Simulation summary

[PBEsol ΔSCF on HSE06 geometries] HfO2/SiO2 gate stack on Si0.75Ge0.25(001) biaxially strained to Si, O atom (bonded to 2 Si at 1.64 Å with an angle of 138°; 2.5 Å from the defect's centre; 0.1 Å into the Si0.75Ge0.25 from the Si0.75Ge0.25/SiO2 interface at the channel's lower face) at interstitial H (charge 0; spin moment 1 μB; 1.4 Å into the amorphous SiO2 from the Si0.75Ge0.25/SiO2 interface at the channel's lower face) in a stack (remark: atoms' shifts narrowly missed their lab check; one small model of the interface; the alloy is an ordered stand-in): O 1s ΔBE, initial-state part (with defect minus without, same atom) = 0.05 eV, final-state (screening) contribution to the O 1s binding energy shift relative to the same atom in the defect-free structure = -0.07 eV